When Ga<sub>2</sub>Ir<sub>3</sub>W [P4/mmm, #123] is calculated with DFT-r2SCAN, the imaginary dielectric function ε<sub>2</sub> (interband only) at 3 eV is 17 and the imaginary dielectric function ε<sub>2</sub> (interband only) at 5 eV is 11. We ran r²SCAN+rVV10 on C13H10BrF3N2O2 [P-1] and found that its computed minimum direct band gap is 2.83 eV. When ZnAu<sub>5</sub>Ag<sub>6</sub> [C2/m, #12] is calculated with DFT-r2SCAN, the wavelength at the reflectance minimum is 420 nm and the reflectivity at the dip is 30 %. When Ca6PtAu [Amm2] is calculated with DFT-r2SCAN, the Ca 3d partial density of states at the Fermi level per eV per Ca atom is 0.52, the Pt 5d partial density of states at the Fermi level per eV per Pt atom is 0.081 and the Au 5d partial density of states at the Fermi level per eV per Au atom is 0.036. We ran DFT-r2SCAN on AcLaK<sub>2</sub>Te<sub>4</sub> [P2/m, #10] and found that its bandgap (r2SCAN, SOC not included) is 2.05 eV. We ran r²SCAN+rVV10 shifted to the HSE06 gap on AgLa<sub>2</sub>TlS<sub>4</sub> [Cmcm, #63] and found that its n<sub>∞</sub> is 2.53, its ε<sub>inf</sub> is 6.39, its RI at 589 nm is 2.72, its Δn(λ → ∞) is 0.050, its birefringence at 589 nm is 0.055 and its direct-transition absorption onset at α = 1 × 10⁴ cm⁻¹ is 3.15 eV. We ran r²SCAN+SOC on C10H12N2O2 [P-1] and found that its VB spin splitting is 0.00 meV, its coefficient α of the SOC-induced valence-band spin splitting is 0.00 eV Å, its conduction-band spin splitting is 0.00 meV and its k-linear conduction-band spin-splitting coefficient is 0.00 eV Å. When AgHgInBr4 [C2/m] is calculated with r²SCAN+rVV10, the mean Bader charge on silver atoms is 0.39 e, the mean Bader charge on mercury atoms is 0.19 e, the mean Bader charge on indium atoms is 1.44 e and the mean Bader charge on bromine atoms is -0.50 e. We ran DFT-HSE06 on orthorhombic NaSnBr3 [Cmc2_1] and found that its computed band gap is 3.0 eV. When Ti2NbSnN [Cmcm] is calculated with DFT-r2SCAN, the V/N is 15 Å³ per atom. We ran r²SCAN+U on Sr7CaMn5Ti3O24 [Cm] and found that its calcium electric field gradient (V<sub>zz</sub>) is -0.89 ×10²¹ V/m², its asymmetry parameter η of the Ca EFG tensor is 0.27, its Ca NQCC (absolute value) is 0.882 MHz and its highest nuclear quadrupole resonance frequency of calcium is 0.187 MHz. We ran r²SCAN+rVV10 on ScYSr<sub>2</sub>Se<sub>4</sub> [P2/m, #10] and found that its reflectance (λ = 450 nm) is 10 %, its reflectance (λ = 550 nm) is 6 %, its reflectance (λ = 633 nm) is 17 % and its reflectance (λ = 650 nm) is 21 %. We ran DFT-r2SCAN on Cr<sub>5</sub>V<sub>3</sub>Ti<sub>4</sub> [Amm2, #38] and found that its shear modulus G is 38.9 GPa, its Young's modulus (Y) is 106 GPa, its Poisson's coefficient ν is 0.36, its theoretical density is 6.04 g/cc, its hydrostatic bulk modulus is 130 GPa and its elastic anisotropy index Aᵁ is 0.23. When AuCu3-type Tl<sub>3</sub>La is calculated with DFT-r2SCAN, the Re ε<sub>r</sub> at 633 nm wavelength is -20 and the imaginary part of the relative permittivity at 633 nm is 16. When GaZnCa [P6<sub>3</sub>/mmc, #194] is calculated with DFT-r2SCAN, the volume-normalized absorption cross section of a small nanosphere in water (400–700 nm) is 29 μm²/μm³ and the volume-normalized absorption cross section of a small nanosphere in water (700–1350 nm) is 4.4 μm²/μm³. We ran DFT-HSE06 on C<sub>5</sub>H<sub>9</sub>Br<sub>4</sub>FeN<sub>2</sub> [P2<sub>1</sub>, #4] and found that its computed minimum direct band gap is 3.12 eV.